Simulation summary

r2SCAN ΔSCF on r2SCAN+rVV10 geometries run on pristine In0.5Ga0.5As (110) facet, O atom (bonded to O, and to Ga of the surface) of intact adsorbed O3, areal coverage of 0.69 per square nanometer (remark: not checked against measurements; the alloy is an ordered stand-in; at best metastable, as a reacted form is lower) finished: initial-state part of the O 1s shift (relative to O bonded to O in gaseous O3) = -2.60 eV
HSE06 on r2SCAN geometries run on carbon-doped cubic BN (space group F-43m), 3.12% B-site substitution, 2.7×10²¹ cm⁻³, regular array of uncharged dopant atoms, r2SCAN-optimized cell of the undoped host, site point group 3m, spin-orbit effects omitted (remark: not checked against measurements; the valence band edge is ill-defined) finished: calculated mean energy of the majority-spin impurity band in the gap (above the valence band edge) = 3.55 eV, calculated bottom of the majority-spin impurity band in the gap (above the valence band edge) = 3.22 eV, calculated top of the majority-spin impurity band in the gap (above the valence band edge) = 3.67 eV, filling of the majority-spin impurity band in the gap = 100 %, share on C of the majority-spin impurity band in the gap = 46 %, share on C's neighbors of the majority-spin impurity band in the gap = 32 %